Computed values

We ran WC on Pt2Pd in P-3m1 and found that its average DOS within approximately ±0.2 eV of the Fermi level is 1.897 states/eV per atom and its Fermi-surface average of v_F is 3.483 10⁵ m/s.

When HfSiO4 in P-4m2 is calculated with HSE06@PBE, the calculated energy gap is 4.01 eV. Experimentally, HfSiO4 (amorphous) has a band gap of 6.0 eV.

When FeCr5Se3Te3 in P3m1 is calculated with PBEsol, the formation energy is -0.05 eV atom⁻¹.

When NbTl3Se4 in I-43m is calculated with PBE, the D_calc is 6.526 g cm⁻³, the mean nearest-neighbour distance is 2.743 Å, the length of lattice vector a is 8.042 Å and the mean bond length between the Nb site and its 4 nearest neighbours is 2.419 Å.